Computed values

Formula & Case & Functional & Remark & Vacuum level with the adsorbate relative to that of the adsorbate-free surface [eV] \\
\hline
(101) surface of α-cristobalite SiO₂ with a single-silanol density of 4.9 nm⁻² & adsorbed product of the step O-Si(OEt)3* + O3 → O-Si(OEt)2(OCHMe-OOOH)* (earlier: Si(OEt)4 binds at O-H and loses OEt as EtOH), coverage 0.61 per nm² & r²SCAN on r²SCAN+rVV10 geometries & the product may have lower forms & -0.67 \\
hydroxylated monoclinic HfO2(-111), with 2.3 terminal OH, 2.3 bridging OH and 2.3 H2O per nm² & reacted hexafluoroacetylacetone (enol) (split into C5HF6O2 (on Hf) and H (on O)), coverage 0.76 per nm² & r²SCAN on r²SCAN+rVV10 geometries & other products may be lower & 0.20 \\